reactant complex of the gas-phase ligand exchange Cu(hfac)(vtms) + BH3 → CuH(vtms) + BH2OC(CF3)(CHC(CF3)(O)), singlet; hfac: hexafluoroacetylacetonate, vtms: vinyltrimethylsilane, SiC5H12 / ωB97X-D3(BJ) / distance between the B and O atoms that become bonded in the reaction 3.03 angstrom / Mayer bond order of the new B–O bond made by the reaction 0.00
third transition state in the aqueous cleavage of the B-O bond of BF2-OSi(OH)3 (a cluster model of borosilicate glass) by H2F3⁻, 3 further explicit waters, etchant at 1 mol/L, associative path; at this point: B-F forms and B-O breaks / B3LYP-D4/C-PCM / distance between the central B and the leaving O 2.740 angstrom / imaginary frequency (absolute value) 48 cm^-1
the third transition state in the aqueous cleavage of the B-O bond of B(OH)2-OSi(OH)3 (a cluster model of borosilicate glass) by HF, 4 further explicit waters, etchant at 1 mol/L, associative path; at this point: B-O breaks / B3LYP-D4/C-PCM / distance between the central B and the leaving O 1.916 angstrom / imaginary frequency (absolute value) 186 cm^-1
first transition state in the aqueous cleavage of the B-O bond of B(OH)2-OSi(OH)3 (a cluster model of borosilicate glass) by HF, no further explicit waters, etchant at 1 mol/L, associative path; at this point: B-F forms and H transfer / B3LYP-D4/C-PCM / distance between the central B and the leaving O 1.453 angstrom / imaginary frequency (absolute value) 321 cm^-1 / d(B–F) of the forming bond 1.675 angstrom / angle of the bond being formed to the leaving-group bond 102 deg